DFT results

crystal & space group & system & theory & remark & E$_{form}$ [eV/atom] & expt. \\
\hline
ZnMoO$_{4}$ & C2/m & - & DFT-PBEsol & - & -1.82 & ZnMoO4 (P-1): formation enthalpy = -1139.7 kJ/mol \\
Be$_{4}$SeO$_{7}$ & R3 & - & DFT (LDA) & doubtful: it includes the strain energy of another functional's geometry & -1.49 & - \\
HfTa$_{2}$TiSe$_{8}$ & Cm & 2D sheet, 1 layer thick & rVV10 & - & -0.83 & - \\
NbV$_{3}$O$_{10}$ & Pm & - & r²SCAN+D3(BJ) & - & -2.54 & - \\
Ta$_{2}$WSn & Ama2 & - & r²SCAN-L & - & 0.04 & - \\
NbSe2IBr & P-1 & sheet, 1 layer & DFT (LDA) & doubtful: it includes the strain energy of another functional's geometry & -0.82 & - \\
Y$_{3}$Ir$_{2}$RhZn$_{3}$ & P$\bar{6}$2m & - & optPBE-vdW & - & -0.76 & - \\
MoVS4 & Cm & sheet, 1 layer & SCAN+rVV10 & - & -0.95 & - \\
Mg$_{3}$Ag$_{2}$Ga$_{4}$Al$_{2}$ & P$\bar{3}$m1 & - & MACE-MPA-0 (machine-learned potential) & - & -0.09 & - \\
CaGa$_{4}$O$_{7}$ & C2/c & - & r²SCAN+D3(BJ) & - & -2.33 & - \\
Hf2Zr2S5Te3 & Pm & sheet, 1 layer & r²SCAN+D3(BJ) & - & -1.47 & - \\
Co2AlSi & P4/mmm & - & DFT (LDA) & doubtful: it includes the strain energy of another functional's geometry & -0.69 & - \\
WMo$_{2}$CrN$_{4}$ & P3m1 & - & DFT-HSE06 & - & -0.22 & - \\
LaPtAs & P$\bar{6}$m2 & - & PET-OMat-S (machine-learned potential) & - & -1.31 & - \\
CoPt$_{2}$Ni$_{3}$ & P$\bar{3}$m1 & - & DFT-HSE06 & doubtful: it includes the strain energy of another functional's geometry & -0.24 & - \\
ordered Mo$_{0.25}$W$_{0.75}$Pt$_{2}$ & C2/m & - & DFT-r2SCAN & - & -0.35 & - \\
CoAg3Al4 & C222 & - & MACE-MPA-0 (machine-learned potential) & - & -0.05 & - \\
InGaAlP$_{3}$ & Cc & - & r²SCAN+D3(BJ) & - & -0.53 & - \\
Sr3AgIn & Cmcm & - & PET-MAD-S 1.6 (machine-learned potential) & - & -0.33 & - \\
Y2ZnAl & Fm-3m & - & SevenNet-0 (machine-learned potential) & - & -0.42 & - \\
SrRhBi & P2$_{1}$/m & - & optB88-vdW & doubtful: it includes the strain energy of another functional's geometry & -0.55 & - \\
Mo2CoRh5 & Amm2 & - & DFT-PBEsol & - & -0.22 & - \\
YSc2Al2N5 & C2/m & - & SevenNet-0 (machine-learned potential) & - & -1.50 & - \\
Ca$_{3}$PdNi & P2$_{1}$/m & - & DFT-r2SCAN & - & -0.34 & - \\